Calculated properties

r2SCAN+rVV10 predicts that the silver manganese telluride Ag14Mn2Te9 (space group P-1, #2) has a separation of the two highest valence bands in the VBM spin channel of 0.02 eV.